Task: estimate the DFT-PBEsol result for Re(V) in A15 V3Au (space group Pm-3n) (1/24 substitution).
Answer: density of states within about 0.4 eV of the Fermi level 1.353 states/eV per atom, spin polarisation near the Fermi level 1.30 %, net spin moment of the cell 2.614 μB and largest spin moment on one atom 0.198 μB

Q: What does hybrid DFT (HSE06) give for Zn(In) in tetragonal Ti2In (space group I4/mmm) (1/9 substitution)?
A: The density of states within about 0.4 eV of the Fermi level is 0.578 states/eV per atom.

Task: estimate the DFT (LDA) result for Se(S) (4-fold site) in rhombohedral MgTi4S8 (space group R-3m) (12.5% Se doping).
Answer: density of states within about 0.4 eV of the Fermi level 0.442 states/eV per atom

Task: estimate the DFT (r2SCAN) result for Pt(Fe) in tetragonal Hf3Fe2Cu (space group P4/mmm) (1/8 substitution).
Answer: density of states within about 0.4 eV of the Fermi level 0.656 states/eV per atom and spin polarisation near the Fermi level 3.22 %

Q: What does DFT (r2SCAN) give for monoclinic Co2Pd5Ni4 (space group P2/m)?
A: The density of states within about 0.4 eV of the Fermi level is 0.978 states/eV per atom, the spin polarisation near the Fermi level is -62.63 % and the largest spin moment on one atom is 2.043 μB.

Q: What does hybrid DFT (HSE06) give for I(Te) in monoclinic Y4C2Te (space group P2_1/m) (1/4 substitution)?
A: The density of states within about 0.4 eV of the Fermi level is 0.375 states/eV per atom.

Q: What does DFT (LDA) give for BaYCo4P4 (space group P4/mmm) (remark: doubtful: the cells may be in different spin or electronic states, so their differences needn't come from the stated change)?
A: The density of states within about 0.4 eV of the Fermi level is 0.769 states/eV per atom.

Task: estimate the SCAN+rVV10 result for hexagonal hafnium(III) nitride (space group P6_3/mmc).
Answer: density of states within about 0.4 eV of the Fermi level 0.234 states/eV per atom

Q: What does DFT-PBEsol give for HfZr3Ir4Sn4 (space group Pm)?
A: The density of states within about 0.4 eV of the Fermi level is 0.501 states/eV per atom and the energy of mixing from HfIrSn and ZrIrSn in the Pnma structure is 0.017 meV/atom.

Q: What does hybrid DFT (HSE06) give for neutral Ru(P) in trigonal Ru3P2 (space group P-3m1) (supercell size: 30 atoms)?
A: The density of states within about 0.4 eV of the Fermi level is 0.391 states/eV per atom.

Q: What does hybrid DFT (HSE06) give for N(O) (site 2 of 2) in rhombohedral CaTi4O8 (space group R-3m) (12.5% N doping)?
A: The density of states within about 0.4 eV of the Fermi level is 0.219 states/eV per atom.

Task: estimate the optB86b-vdW result for tetragonal CaAgZnSi2 (space group I-4m2).
Answer: density of states within about 0.4 eV of the Fermi level 0.202 states/eV per atom

Q: What does hybrid DFT (HSE06) give for monoclinic FeIrPt6 (space group C2/m)?
A: The density of states within about 0.4 eV of the Fermi level is 0.482 states/eV per atom, the spin polarisation near the Fermi level is 0.37 % and the largest spin moment on one atom is 3.812 μB.

Task: estimate the r2SCAN+D3(BJ)-ATM result for C substituting for N (site 3 of 8) in HfZr2Ti5N8 (space group R3m) (12.5% C).
Answer: density of states within about 0.4 eV of the Fermi level 0.366 states/eV per atom

Task: estimate the hybrid DFT (HSE06) result for neutral N(i) in hexagonal La2RhSi3 (space group P6/mmm) (supercell size: 24 atoms).
Answer: density of states within about 0.4 eV of the Fermi level 0.312 states/eV per atom

Task: estimate the hybrid DFT (HSE06) result for hexagonal ScZn2 (space group P6_3/mmc).
Answer: density of states within about 0.4 eV of the Fermi level 0.581 states/eV per atom

Task: estimate the SOGGA result for Ta(Zr) in tetragonal HfZrIr4Zn2 (space group P4/mmm) (1/4 substitution) (remark: doubtful).
Answer: density of states within about 0.4 eV of the Fermi level 0.406 states/eV per atom

Q: What does DFT (LDA) give for tetragonal RhPt2Zn4 (space group I4/mmm)?
A: The density of states within about 0.4 eV of the Fermi level is 0.297 states/eV per atom.

Task: estimate the DFT (r2SCAN) result for neutral V(W) in tetragonal WFePd6 (space group P4/mmm) (supercell size: 32 atoms).
Answer: density of states within about 0.4 eV of the Fermi level 0.609 states/eV per atom, spin polarisation near the Fermi level -35.14 %, net spin moment of the cell 18.67 μB and largest spin moment on one atom 3.677 μB

Q: What does SOGGA11 give for cubic ScCo4Al (space group F-43m)?
A: The density of states within about 0.4 eV of the Fermi level is 1.293 states/eV per atom, the spin polarisation near the Fermi level is -37.23 % and the largest spin moment on one atom is 0.774 μB.

Q: What does DFT-PBEsol give for FeNi2 (space group I41/amd)?
A: The density of states within about 0.4 eV of the Fermi level is 0.908 states/eV per atom, the spin polarisation near the Fermi level is -51.87 %, the shear modulus (Hill average) is 105.2 GPa, the Young's modulus (Hill average) is 272.3 GPa, the elastic constant C11 is 309.7 GPa and the elastic constant C12 is 180.7 GPa.

Q: What does DFT-PBEsol give for neutral V(Sn) in hexagonal Zr5AgSn3 (space group P6_3/mcm) (supercell size: 36 atoms)?
A: The density of states within about 0.4 eV of the Fermi level is 0.748 states/eV per atom.

Q: What does DFT (r2SCAN) give for Al(Co) in tetragonal ZrNbCoSi2 (space group I-4m2) (1/5 substitution)?
A: The density of states within about 0.4 eV of the Fermi level is 0.574 states/eV per atom, the spin polarisation near the Fermi level is -4.07 %, the net spin moment of the cell is 9.135 μB and the largest spin moment on one atom is 1.618 μB.

Task: estimate the r2SCAN+rVV10 result for neutral V(Nb) (next to 6 Se) in trigonal NbWS2Se2 (space group P3m1) (supercell size: 48 atoms).
Answer: density of states within about 0.4 eV of the Fermi level 0.289 states/eV per atom

Task: estimate the r2SCAN+D3(BJ)-ATM result for Zn substituting for Pt (next to 6 Te) in Pt2Te3 (space group C2/m) (1 in 12).
Answer: density of states within about 0.4 eV of the Fermi level 0.368 states/eV per atom

Task: estimate the DFT (r2SCAN) result for Mn(Mo) in tetragonal Ti4MoCu3 (space group P4/mmm) (1/4 substitution) (remark: doubtful).
Answer: density of states within about 0.4 eV of the Fermi level 0.829 states/eV per atom, spin polarisation near the Fermi level 8.55 %, net spin moment of the cell 8.918 μB and largest spin moment on one atom 1.187 μB

Task: estimate the DFT-PBEsol result for trigonal Au5InSn6 (space group P-3m1).
Answer: density of states within about 0.4 eV of the Fermi level 0.413 states/eV per atom

Q: What does DFT (r2SCAN) give for Sc(Ta) in tetragonal TiTaV2Ge2 (space group P4mm) (1/4 substitution)?
A: The density of states within about 0.4 eV of the Fermi level is 0.477 states/eV per atom.

Task: estimate the DFT-PBEsol result for tetragonal RhPt2 (space group I4_1/amd).
Answer: density of states within about 0.4 eV of the Fermi level 1.586 states/eV per atom

Task: estimate the hybrid DFT (HSE06) result for neutral Vac(Br) in trigonal RbMnVBr6 (space group P312) (supercell size: 27 atoms).
Answer: density of states within about 0.4 eV of the Fermi level 0.129 states/eV per atom, spin polarisation near the Fermi level 100 %, net spin moment of the cell 22 μB and largest spin moment on one atom 4.641 μB

Q: What does r2SCAN+rVV10 give for Heusler LiRhGa2?
A: The density of states within about 0.4 eV of the Fermi level is 0.356 states/eV per atom.

Task: estimate the DFT-PBEsol result for Cd substituting for Mn in MnPtNi2N (space group P4/mmm) (1 in 8) (remark: doubtful: it relaxed to a cell whose proportions differ from the given one's by over 8%).
Answer: density of states within about 0.4 eV of the Fermi level 0.957 states/eV per atom, spin polarisation near the Fermi level -3.17 %, net spin moment of the cell 4.518 μB and largest spin moment on one atom 2.846 μB